Calculated properties

crystal & space group & case & measured & method & computed lowest direct band-gap energy E$_{dir}$ [eV] \\
\hline
YSc2In2N5 & Immm & +1.6% biaxial strain in the (001) plane, other dimensions held & - & HSEsol & 1.850 \\
monoclinic CaLa$_{2}$ZrO$_{6}$ & P2$_{1}$/c, No. 14 & - & - & GGA-PBEsol & 3.115 \\
cubic K$_{3}$Sb & - & at p = 0.5 GPa & K3Sb (cubic, Fm-3m): band gap 1.4 eV (p-type) & HSEsol & 1.612 \\
Hf2ZrTiO8 & Pmm2 & - & - & r²SCAN+rVV10 & 3.285 \\
TiSSe & P3m1 & on the lattice of ZrSSe & - & vdW-DF-cx & 0.262 \\
Bi$_{3}$SbTe$_{6}$ & - & 2D slab & - & r²SCAN & 1.400 \\
orthorhombic SnGeO$_{4}$ & Cmmm, No. 65 & - & - & HSE06@PBE & 2.345 \\
monoclinic Pb$_{2}$Se$_{2}$VO$_{8}$Cl & P2$_{1}$, No. 4 & at p = 4 GPa & - & LDA & 1.060 \\